Simulation summary

## Zn-decorated Σ5 (210)[001] symmetric tilt grain boundary in bcc W, on W sites, solute coverage 1.11 atoms/nm²
PBEsol with spin–orbit coupling + Landauer transport results
remark: the same calculation in r2SCAN missed its lab check on pure metals' clean boundaries; may not be converged
specific resistance added to the clean boundary's: 0.040 fΩ m²
specific resistance: 1.63 fΩ m²
mean electron reflection probability: 56.4 %
Landauer conductance per area: 0.3454 ×10¹⁵ S/m²

## Ru at the Σ9 (221)[11̄0] symmetric tilt grain boundary in fcc Rh, on Rh sites, solute coverage 4.62 atoms/nm²
PBEsol + Landauer transport results
remark: the same calculation in r2SCAN missed its lab check on pure metals' clean boundaries; may not be converged
specific resistance added to the clean boundary's: 0.075 fΩ m²
specific resistance: 0.482 fΩ m²
mean electron reflection probability: 52.0 %
Landauer conductance per area: 1.078 ×10¹⁵ S/m²

## cobalt at the Σ27 (115)[11̄0] symmetric tilt grain boundary in fcc Cu, on Cu sites, solute coverage 1.0 atoms/nm²
LDA + Landauer transport results
remark: the same calculation in r2SCAN missed its lab check on pure metals' clean boundaries; may depend on the cell's size; the solute hardly binds there; the solute's site lies off the boundary plane; what a magnetic solute adds depends strongly on the functional; may not be converged; the boundary changed form in its last relaxation
specific resistance added to the clean boundary's: 0.086 fΩ m²
specific resistance: 0.204 fΩ m²
mean electron reflection probability: 18.8 %
Landauer conductance per area: 0.9204 ×10¹⁵ S/m²

## Mg at the Σ19 (116)[1-10] symmetric tilt grain boundary in bcc Mo, substituting for Mo, 3.27 solute atoms per nm²
r²SCAN + Landauer transport results
remark: this method missed its lab check on pure metals' clean boundaries; may not be converged
specific resistance added to the clean boundary's: 0.019 fΩ m²
specific resistance: 0.870 fΩ m²
mean electron reflection probability: 51.8 %
Landauer conductance per area: 0.5961 ×10¹⁵ S/m²

## F at the (101̄3)[12̄10] symmetric tilt grain boundary in hcp Ru, on Ru sites, solute coverage 4.5 atoms/nm²
PBEsol + Landauer transport results
remark: the same calculation in r2SCAN missed its lab check on pure metals' clean boundaries; may not be converged
specific resistance added to the clean boundary's: 0.338 fΩ m²
specific resistance: 0.658 fΩ m²
mean electron reflection probability: 53.5 %
Landauer conductance per area: 0.8134 ×10¹⁵ S/m²

## Ti at the Σ7(321)[1̄11] symmetric tilt GB in fcc Ir, on Ir sites, solute coverage 1.21 atoms/nm²
PBEsol + Landauer transport results
remark: the same calculation in r2SCAN missed its lab check on pure metals' clean boundaries; the solute hardly binds there; the solute's site lies off the boundary plane; may not be converged
specific resistance added to the clean boundary's: 0.037 fΩ m²
specific resistance: 0.761 fΩ m²
mean electron reflection probability: 60.6 %
Landauer conductance per area: 0.7962 ×10¹⁵ S/m²

## Al-site Ti in the Σ5 (210)/[001] symmetric tilt GB of NiAl with the CsCl structure, 2.73 solutes per nm² of boundary
PBEsol + Landauer transport results
remark: the same calculation in r2SCAN missed its lab check on pure metals' clean boundaries; may not be converged
specific resistance added to the clean boundary's: 0.189 fΩ m²
specific resistance: 0.972 fΩ m²
mean electron reflection probability: 49.9 %
Landauer conductance per area: 0.5129 ×10¹⁵ S/m²

## Ti substituting for Ru at the Σ5 (210)[001] symmetric tilt grain boundary in CsCl-type RuAl, 2.51 solute atoms per nm²
r²SCAN + Landauer transport results
remark: this method missed its lab check on pure metals' clean boundaries; the solute changed the boundary's structure; may not be converged
specific resistance added to the clean boundary's: 0.9 fΩ m²
specific resistance: 2.70 fΩ m²
mean electron reflection probability: 78.3 %
Landauer conductance per area: 0.2897 ×10¹⁵ S/m²